Calculated properties

- Hf2ZrTaS8 (space group P2/m), neutral S vacancy (site 4 of 4), 24-atom cell: r2SCAN+D3(BJ) density of electronic states g(E) within roughly 0.4 eV on either side of the Fermi level 0.215 states/eV per atom
- orthorhombic Sc2SbSe (space group Pnma): DFT (PBEsol) density of electronic states g(E) within roughly 0.4 eV on either side of the Fermi level 0.496 states/eV per atom